Crystal; Space group; System; Functional; Remark; Result
diamond (carbon); -; substitutional Mg impurity (Mg_C), net spin 1 μB at charge -1 and 0 μB at charge -2; HSE06; -; "(−1/−2) defect level above the top of the valence band 2.93 eV; (−1/−2) defect level below the bottom of the conduction band 2.37 eV"
an adatom of In on free-standing monolayer GaS; -; -; r²SCAN+rVV10; such values missed their lab check; "(+1/0) defect level above the top of the valence band 2.20 eV; (+1/0) defect level below the bottom of the conduction band 0.61 eV; ε(+1/0) − E_vac -4.29 eV; (0/−1) defect level above the top of the valence band 2.44 eV; (0/−1) defect level below the bottom of the conduction band 0.36 eV; ε(0/-1) − E_vac -4.05 eV"
Pd adatom on freestanding monolayer 1T-SnSe2; -; -; r²SCAN+rVV10 with spin–orbit coupling; "the adatom has sunk in, nearly as a split interstitial; such values missed their lab check"; "(+1/0) defect level above the top of the valence band 0.22 eV; (+1/0) defect level below the bottom of the conduction band 0.86 eV; ε(+1/0) − E_vac -6.07 eV"
4H-silicon carbide; #186; vacancy-As pair (V_Si–As_Si), in its lowest form at each charge; DD-r²SCAN; "the spin is unsure; not checked against measurements"; "(−1/−2) defect level above the top of the valence band 2.54 eV; rate of change with pressure of ET − EV for the (-1/-2) level 6 meV/GPa; rate of change with pressure of EC − ET for the (-1/-2) level -3 meV/GPa"
rhombohedral molybdenum disulphide; -; Gd dopant on a Mo site (Gd_Mo); HSE06; "a charge may not be stable; not checked against measurements; 4f levels left out"; "(−2/−3) defect level above the top of the valence band 1.12 eV; (−2/−3) defect level below the bottom of the conduction band 0.18 eV"
sphalerite (zinc sulphide); -; Si interstitial defect (Si_i); DD-RSH-CAM; "a lower state may be missing; the guest may have taken a host atom's site; this method missed its lab check"; "(+2/0) defect level above the top of the valence band 2.52 eV; (+2/0) defect level below the bottom of the conduction band 1.58 eV"
cubic gallium antimonide; -; vacancy-Zn pair (V_Sb–Zn_Ga), in its lowest form at each charge; r2SCAN; "one charge would lose its carrier to a band; not checked against measurements"; "(+2/0) defect level above the top of the valence band -0.15 eV; rate of change with pressure of ET − EV for the (+2/0) level -133 meV/GPa; rate of change with pressure of EC − ET for the (+2/0) level 274 meV/GPa"
HfZrO4; P-1; Rh on Hf's site, an ordered alloy; DD-RSH-CAM; less sure for a partly filled d or f shell; "(+1/0) defect level above the top of the valence band 1.62 eV; (+1/0) defect level below the bottom of the conduction band 4.91 eV; (0/−1) defect level above the top of the valence band 2.26 eV; (0/−1) defect level below the bottom of the conduction band 4.27 eV; (−1/−2) defect level above the top of the valence band 4.48 eV; (−1/−2) defect level below the bottom of the conduction band 2.04 eV"
zinc-blende indium phosphide; #216; Sn-P pair (Sn_In–P_In), in its lowest form at each charge; HSE06; the pair may not be bound; "(+2/+1) defect level above the top of the valence band 0.66 eV; rate of change with pressure of ET − EV for the (+2/+1) level -16 meV/GPa; rate of change with pressure of EC − ET for the (+2/+1) level 105 meV/GPa"
YAG (YAG); -; Au dopant on an Al site (Au_Al), on the 24d site with 4 O neighbours at a mean 1.77 Å; G₀W₀@r²SCAN + r²SCAN relaxation energies; "spin-orbit coupling matters here, and is left out; less sure for a partly filled d or f shell; the host's gap may be too narrow; not converged with the cell's size; not checked against measurements"; "(+1/0) defect level above the top of the valence band 1.95 eV; (0/−1) defect level above the top of the valence band 3.23 eV; (−1/−2) defect level above the top of the valence band 3.94 eV"
CaF2; Fm-3m; Pb on Ca's site; DD-RSH-CAM; "spin-orbit coupling matters here, and is left out; the host's gap may be too wide"; "(−3/−4) defect level above the top of the valence band 11.93 eV; (−3/−4) defect level below the bottom of the conduction band 1.42 eV"
α-aluminum oxide; #167; Ag dopant on an Al site (Ag_Al), net spin 1 μB at charge +1 and 2 μB at charge 0; r2SCAN; this method missed its lab check; "(+1/0) defect level above the top of the valence band 0.92 eV; (+1/0) defect level below the bottom of the conduction band 6.23 eV"